Simulation summary

With GGA-PBEsol, we obtain for Sr2In2O2Te3 in C2/m (on the lattice of Sr2Bi2O2Te3) a calculated band gap of 0.4 eV. In the lab, unstrained MnAlGe (Cu2Sb type, P4/nmm) shows a saturation moment per atom of 0.567 μB (spontaneous moment). Calculations on Cu2Sb-type MnAlGe in P4/nmm ((110) plane strained biaxially by +2%, remaining dimensions unchanged) with r²SCAN+rVV10 yield a net magnetization of 0.8 μ_B/atom. Calculations on MgZrN2 in R-3m (-1% biaxial strain in the (0001) plane) with GGA-PBEsol yield a total energy per atom referenced to zero strain of 3.830 meV/atom and an average in-plane stress (tensile positive) of -5.275 GPa. Calculations on monoclinic Na2LiCe3S6 in C2/m with HSE03 yield a net magnetization of 0.2 μ_B/atom. With GGA-PBEsol, we obtain for Na2Li2SrP2 in R-3m a c33 of 58.08 GPa, a c44 of 27.50 GPa, a Poisson's ratio (Hill) of 0.185, a polycrystalline P-wave velocity of 5.613 km s⁻¹, an isotropic aggregate VS of 3.489 km s⁻¹ and a Debye temperature from elastic constants of 418.8 K. With r²SCAN, we obtain for Cr2P2O7 in C2/m (remark: not the ground state) a theoretical density of 3.574 g/cm^3, a nearest-neighbor distance averaged over all atoms of 1.612 Å, a lattice parameter a of 7.067 Å, a lattice parameter b of 8.421 Å, a c lattice constant of 4.585 Å and an interaxial angle β in the conventional cell of 108.8 degrees. With SevenNet-0 (machine-learned potential), we obtain for trigonal Cs3FBr2 in P-3m1 a Hill-averaged shear modulus GH of 4.90 GPa, a Young's modulus (Voigt–Reuss–Hill average) of 13.39 GPa, a c11 of 22.85 GPa, a c12 of 16.79 GPa, a c13 of 12.23 GPa and a c33 of 22.73 GPa. Calculations on monoclinic In2AlGaS4 in C2 with HSE yield a calculated band gap of 1.6 eV. Calculations on rhombohedral CsYSeTe in R3m with PET-OMat-S (machine-learned potential) yield a V/N of 36 A^3/atom. With HSE, we obtain for rhombohedral CdAs2PbO6 in R3 (constrained to the CdSb2PbO6 lattice) a calculated Eg^dir of 2.233 eV. With HSE, we obtain for tetragonal TaRh2Ga in I4/mmm a DOS near EF (about ±0.2 eV) of 0.126 states/eV per atom, a Hill-averaged shear modulus GH of 100.8 GPa, a Young's modulus (Voigt–Reuss–Hill average) of 266.4 GPa, a c11 of 323.5 GPa, a c12 of 221.0 GPa and a c13 of 184.4 GPa. Calculations on BaPdInSn2 in I4mm with SevenNet-l3i5 (machine-learned potential) yield a c44 of 16.08 GPa, a Poisson's ratio (Hill) of 0.380, a polycrystalline P-wave velocity of 3.265 km s⁻¹, an isotropic aggregate VS of 1.436 km s⁻¹ and a Debye temperature from elastic constants of 158.8 K.